Computed values

When LaRhBi2 in P4/nmm, No. 129 is calculated with r2SCAN+rVV10, the modulus of rigidity is 33.7 GPa, the Young's modulus E is 87.2 GPa, the Poisson coefficient is 0.29, the theoretical density is 10.3 g cm⁻³, the bulk modulus (K) is 69.3 GPa and the universal anisotropy index (5G_V/G_R + K_V/K_R − 6) is 0.20.
When Sc4Rh2CuAg in R-3m, No. 166 is calculated with r2SCAN, the modulus of rigidity is 37.4 GPa, the Young's modulus E is 101 GPa, the Poisson coefficient is 0.36, the theoretical density is 6.62 g cm⁻³, the bulk modulus (K) is 119 GPa and the universal anisotropy index (5G_V/G_R + K_V/K_R − 6) is 0.06.
We ran r2SCAN on Ag3ZnIn2 in C2/c, No. 15 and found that its modulus of rigidity is 24.1 GPa, its Young's modulus E is 65.3 GPa, its Poisson coefficient is 0.36, its theoretical density is 9.00 g cm⁻³, its bulk modulus (K) is 75.8 GPa and its universal anisotropy index (5G_V/G_R + K_V/K_R − 6) is 0.75.
When ordered Zr0.75Ti0.25 in P6_3/mmc, No. 194 is calculated with r2SCAN, the modulus of rigidity is 42.6 GPa, the Young's modulus E is 112 GPa, the Poisson coefficient is 0.31, the theoretical density is 6.09 g cm⁻³, the bulk modulus (K) is 98.5 GPa and the universal anisotropy index (5G_V/G_R + K_V/K_R − 6) is 0.05.
When Y4AgGa12 in Im-3m, No. 229 is calculated with r2SCAN, the modulus of rigidity is 47.2 GPa, the Young's modulus E is 118 GPa, the Poisson coefficient is 0.25, the theoretical density is 6.69 g cm⁻³, the bulk modulus (K) is 80.3 GPa and the universal anisotropy index (5G_V/G_R + K_V/K_R − 6) is 0.10.
We ran r2SCAN on LaYCu4 in Immm, No. 71 and found that its modulus of rigidity is 19.2 GPa, its Young's modulus E is 53.3 GPa, its Poisson coefficient is 0.39, its theoretical density is 6.88 g cm⁻³, its bulk modulus (K) is 76.6 GPa and its universal anisotropy index (5G_V/G_R + K_V/K_R − 6) is 0.32.
We ran r2SCAN+U on LaCr3(BO3)4 (lanthanum chromium borate) in R32, No. 155 and found that its modulus of rigidity is 70.7 GPa, its Young's modulus E is 188 GPa, its Poisson coefficient is 0.33, its theoretical density is 4.40 g cm⁻³, its bulk modulus (K) is 175 GPa and its universal anisotropy index (5G_V/G_R + K_V/K_R − 6) is 1.7.
We ran r2SCAN on Sr3Ga4 in Immm, No. 71 and found that its modulus of rigidity is 23.8 GPa, its Young's modulus E is 58.7 GPa, its Poisson coefficient is 0.24, its theoretical density is 4.46 g cm⁻³, its bulk modulus (K) is 36.5 GPa and its universal anisotropy index (5G_V/G_R + K_V/K_R − 6) is 0.24.
We ran r2SCAN on Li2PbO3 (lithium metaplumbate) in C2/c, No. 15 and found that its modulus of rigidity is 42.3 GPa, its Young's modulus E is 109 GPa, its Poisson coefficient is 0.28, its theoretical density is 6.88 g cm⁻³, its bulk modulus (K) is 82.6 GPa and its universal anisotropy index (5G_V/G_R + K_V/K_R − 6) is 2.8.
We ran r2SCAN on ordered Ba0.25Ca0.75Zn in P4/mmm, No. 123 and found that its modulus of rigidity is 18.1 GPa, its Young's modulus E is 45.5 GPa, its Poisson coefficient is 0.26, its theoretical density is 4.01 g cm⁻³, its bulk modulus (K) is 31.3 GPa and its universal anisotropy index (5G_V/G_R + K_V/K_R − 6) is 0.35.
When NdRhGe in Pnma, No. 62 is calculated with r2SCAN, the modulus of rigidity is 37.7 GPa, the Young's modulus E is 101 GPa, the Poisson coefficient is 0.34, the theoretical density is 8.91 g cm⁻³, the bulk modulus (K) is 98.6 GPa and the universal anisotropy index (5G_V/G_R + K_V/K_R − 6) is 3.4.
When KBa2P5O15 in Pc, No. 7 is calculated with r2SCAN, the modulus of rigidity is 20.2 GPa, the Young's modulus E is 52.2 GPa, the Poisson coefficient is 0.29, the theoretical density is 3.43 g cm⁻³, the bulk modulus (K) is 41.7 GPa and the universal anisotropy index (5G_V/G_R + K_V/K_R − 6) is 0.47.